First-principles data

According to r2SCAN on r2SCAN+rVV10 geometries, a surface F atom (bonded to Al; 0.1 Å below the adsorbate-free surface's top heavy atom; F-Al 1.66 Å; one of 3 alike) beside intact adsorbed SiH4 on AlN (0001) face with adsorbed fluorine (F/top-layer Al atomic ratio = 0.75) (coverage 1.00 per nm²) (remark: the slab has an unscreened polarization field; a bond of the surface opens) has a ground-state QTAIM charge of F of -0.85 e, a Bader charge on F in the core-hole state, including the charge of the hole of -0.01 e and a spread of initial-state F 1s binding-energy shifts over like sites (maximum minus minimum) of 0.34 eV.
At the r2SCAN on r2SCAN+rVV10 geometries level, an F atom (in FN; bonded to N) of reacted NF3 (split into FN (on Ge and Si), F (on Si) and F (on Ge)) on Si0.5Ge0.5(100)-(2×1) slab whose dimer atoms each carry one Cl (coverage 0.82 per nm²) (remark: one random arrangement of the alloy; other products may be lower) shows a ground-state QTAIM charge of F of -0.38 e.
According to r2SCAN meta-GGA, F on O's site next to Ge on Y's site in cubic Y2O3 [Ia-3] (charge 0, on the Y site with 6 O at 2.28 Å, atom: F with 3 Y at 2.25 to 2.42 Å and 2 O at 2.75 to 2.78 Å, part of the defect) has a F Bader charge q (ground state) of -0.85 e.
According to r2SCAN on r2SCAN+rVV10 geometries, an F atom (bonded to C) of intact adsorbed CF on bare TiN(100) surface (coverage 0.86 per nm²) (remark: at best metastable, as a reacted form is lower) has a ground-state QTAIM charge of F of -0.70 e, a Bader charge on F in the core-hole state, including the charge of the hole of -0.03 e and a Bader electrons gained by the adsorbate upon core-hole creation (overestimates the charge transfer) of 0.67.
According to r2SCAN on r2SCAN+rVV10 geometries, an F atom (bonded to Mo; one of 2 alike) of intact adsorbed MoF6 on bare MgO(100) surface (coverage 0.71 per nm²) (remark: a bond of the surface opens; less sure, as electrons probably drifted into a level that the hole pulls down) has a Bader charge on F in the core-hole state, including the charge of the hole of 0.05 e and a Bader electrons gained by the adsorbate upon core-hole creation (overestimates the charge transfer) of 0.54.
According to r2SCAN on r2SCAN+rVV10 geometries, an F atom (in F5W; bonded to W; 2.8 Å above the adsorbate-free surface's top heavy atom) of the adsorbed product of the step WF6 → WF5* + F* on clean (-111) face of HfO2 in the monoclinic phase (coverage 0.76 per nm²) (remark: the product may have lower forms) has a ground-state QTAIM charge of F of -0.58 e, a Bader charge on F in the core-hole state, including the charge of the hole of 0.06 e and a Bader electrons gained by the adsorbate upon core-hole creation (overestimates the charge transfer) of 0.39.
According to r2SCAN on r2SCAN+rVV10 geometries, an F atom (bonded to C) of intact adsorbed CF on bare C54-TiSi2(001) (coverage 0.64 per nm²) (remark: the thin slab distorts; the surface is metastable, as it has a lower form; at best metastable, as a reacted form is lower) has a ground-state QTAIM charge of F of -0.66 e, a Bader charge on F in the core-hole state, including the charge of the hole of 0.00 e and a Bader electrons gained by the adsorbate upon core-hole creation (overestimates the charge transfer) of 0.66.
According to r2SCAN meta-GGA, a tantalum–fluorine defect pair (Ta_Mo–F_S) in 2H-molybdenum(IV) sulfide [P63/mmc] (2H polytype, at the measured lattice, charge 0, atom: F with 1 Ta at 2.19 Å, 2 Mo at 2.22 to 2.23 Å and 1 S at 2.81 Å, part of the defect) has a F Bader charge q (ground state) of -0.73 e.
At the r2SCAN on r2SCAN+rVV10 geometries level, an F atom (in a molecule with no bond to the surface; bonded to C; one of 3 alike) of intact adsorbed CF3COOH on (101)-oriented α-cristobalite SiO2 with surface concentrations of 2.4 × 10¹⁴ OSi(CH3)3/cm² and 2.4 × 10¹⁴ OH/cm² (coverage 0.61 per nm²) (remark: one of several forms of this termination; at best metastable, as a reacted form is lower) shows a ground-state QTAIM charge of F of -0.66 e, a Bader charge on F in the core-hole state, including the charge of the hole of 0.07 e and a Bader electrons gained by the adsorbate upon core-hole creation (overestimates the charge transfer) of 0.06.